Computed values

Compound, System, Method, Remark, "N_broken (slab bonds, final)"
"Si(100)-(2×1), with one Br on each dimer atom", "one impact of a neutral 50 eV Ar atom, incident at 55° from the normal, on a line that passes 1.80 Å from Br 2.1 Å above the top and 1.84 Å from Br 2.1 Å above the top, slab at 0 K", r2SCAN molecular dynamics, "not checked against measurements; one trajectory, not a mean", 0.00